First-principles data

Within r2SCAN+D3(BJ)-ATM, NaBC [P63/mmc, hexagonal] (+3% biaxial strain in the (0001) plane) is found to have a static dielectric constant κ of 11.

CsLaSTe [R3m] was studied in r2SCAN, where its static dielectric constant κ equals 12.

Within PBEsol, orthorhombic Bi2SiO5 [Cmc21, orthorhombic] is found to have a static dielectric constant κ of 31. As measured, it has a static permittivity of 30 (orthorhombic).

Within PBEsol, BaGeTe2 [R-3m, rhombohedral] (remark: doubtful: two programs disagree under PBEsol) is found to have a static dielectric constant κ of 46.

Ga4SrS7 [C2/c, monoclinic] was studied in PBEsol, where its static dielectric constant κ equals 12.

Within r2SCAN+D4, CdZnBe2Se4 [I-4, tetragonal] is found to have a static dielectric constant κ of 9.

Within PBEsol, Cd2SiGeP4 [I-4] is found to have a static dielectric constant κ of 14.

Within PBEsol, t-NbLaO4 (-0.8% biaxial strain in the (001) plane) is found to have a static dielectric constant κ of 18. Experiment gives unstrained NbLaO4 (phase not stated) a static permittivity of 19.3 (ceramic, sintered at 1250 C).

Within PBEsol, Li6PO5I [F-43m] is found to have a static dielectric constant κ of 8.

Zn2SnRb2Te4 [C2/m, monoclinic] was studied in PBEsol (remark: doubtful), where its static dielectric constant κ equals 20.

Within PBEsol, LaCaAsSe [R3m, rhombohedral] (remark: doubtful) is found to have a static dielectric constant κ of 21.

Within PBEsol, Al3Ir3TiHf2Mg3 [Imm2, orthorhombic] (remark: doubtful) is found to have a static dielectric constant κ of 37.

Within r2SCAN, Ga2SiTe [I-42d, tetragonal] (+2% uniaxial strain along [001], other dimensions held) (remark: doubtful) is found to have a static dielectric constant κ of 15.

InAl4P4As [R3m] (+1% uniaxial strain along [1-100]) was studied in r2SCAN, where its static dielectric constant κ equals 10.

Within r2SCAN, tilasite (MgCaAsO4F) (at 12 GPa) is found to have a static dielectric constant κ of 9.

PbAgSeF [P4/nmm, tetragonal] (-1.5% biaxial strain in the (001) plane) was studied in r2SCAN, where its static dielectric constant κ equals 74.